Q: What does optB88-vdW give for cubic Zr2MoCu (Fm-3m)?
A: The D(E) averaged from about 0.2 eV below to about 0.2 eV above EF is 0.737 states/eV per atom and the avg. Fermi velocity vF is 4.158 10⁵ m/s.

Task: estimate the PBEsol+SOC result for BaSi2 (P6/mmm) (-0.5% uniaxial strain along [11-20]).
Answer: D(E) averaged from about 0.2 eV below to about 0.2 eV above EF 0.601 states/eV per atom and avg. Fermi velocity vF 5.592 10⁵ m/s

Q: What does r²SCAN give for MnCuF6 (R-3) (remark: not the ground state)?
A: The D(E) averaged from about 0.2 eV below to about 0.2 eV above EF is 0.456 states/eV per atom, the spin polarisation in the vicinity of the Fermi level is -100 % and the maximum atom-resolved spin moment is 2.538 Bohr magnetons.

Q: What does HSE give for tetragonal ZrMo3C4 (I4/mmm)?
A: The D(E) averaged from about 0.2 eV below to about 0.2 eV above EF is 0.439 states/eV per atom.

Task: estimate the r²SCAN result for NaCl-type chromium monocarbide.
Answer: D(E) averaged from about 0.2 eV below to about 0.2 eV above EF 0.520 states/eV per atom, avg. Fermi velocity vF 2.520 10⁵ m/s, spin polarisation in the vicinity of the Fermi level 75.36 % and maximum atom-resolved spin moment 2.026 Bohr magnetons

Q: What does GGA-PBEsol give for Cu2ZrP2 (P-3m1) (+1.5% uniaxial strain along [0001])?
A: The D(E) averaged from about 0.2 eV below to about 0.2 eV above EF is 0.154 states/eV per atom, the strain-induced change in total energy is 2.018 meV atom⁻¹ and the axial stress under uniaxial loading (tensile positive) is 2.843 GPa.

Task: estimate the LDA (VWN) result for trigonal Zr3S4Te2 (P3m1) (ε_biax = -3% in the (0001) plane).
Answer: D(E) averaged from about 0.2 eV below to about 0.2 eV above EF 0.286 states/eV per atom

Q: What does r²SCAN give for cubic ScPdSn (F-43m) (at the lattice parameters of ScNiSn)?
A: The D(E) averaged from about 0.2 eV below to about 0.2 eV above EF is 0.817 states/eV per atom, the avg. Fermi velocity vF is 3.812 10⁵ m/s, the direction-averaged Drude plasma frequency is 4.586 eV and the product of resistivity and electron mean free path, averaged over directions is 10.82 10⁻¹⁶ Ω m².